Simulation summary

With r2SCAN, we obtain for ordered Ba0.25Sr0.5Ca0.25O in Cmmm (-2.4% equibiaxial strain in (001)) an a-axis length of 7.156 Å, a length of lattice vector b of 10.09 Å, a cell parameter along the c axis of 3.708 Å, a theoretical density of 5.169 g/cm3, a mean nearest-neighbour distance of 2.483 Å and a minimum first-shell coordination distance d_min of Ba of 2.642 Å. With PET-OMat-S (machine-learned potential), we obtain for inverse Heusler Fe2CoGe a wavenumber of the lowest-lying optical phonon at the Brillouin zone centre (negative if imaginary) of 212.7 cm⁻¹.